Computed values

crystal & theory & interface energy [J/m²] \\
\hline
HfIr₃/4H-SiC(000-1) & r2SCAN meta-GGA & 1.23 \\
La₂Ni₃/BP(110) & r2SCAN meta-GGA & -0.42 \\
Nb3Rh on N-terminated diamond(001) & r2SCAN meta-GGA & 2.47 \\
ZrRu/SiGe(110) & r2SCAN meta-GGA & 0.75 \\
TiC on O-terminated diamond(110) & r2SCAN meta-GGA & -2.70 \\
TiS/4H-SiC(0001) & r2SCAN meta-GGA & 1.23 \\
Pt/CdZnTe₂(001) & r2SCAN meta-GGA & 0.32 \\
Pd on β-Ga2O3(010) & r2SCAN meta-GGA & 2.08 \\
ErAu on Si(001) & r2SCAN meta-GGA & 0.55 \\
RhO₂/AlN(000-1) & r2SCAN meta-GGA & -5.10 \\
NbSi₂/GaP(001) & r2SCAN meta-GGA & 1.42 \\
NbAl₃/diamond(111) & r2SCAN meta-GGA & 3.35 \\
Pd₅B₂/Si(111) & r2SCAN meta-GGA & -0.22 \\
Cu/F-terminated diamond(110) & r2SCAN meta-GGA & -2.94 \\
ZrSi on Si(001), with segregated In & r2SCAN meta-GGA & 1.56 \\
TiSi on Si(110), with segregated Mg & r2SCAN meta-GGA & 1.35 \\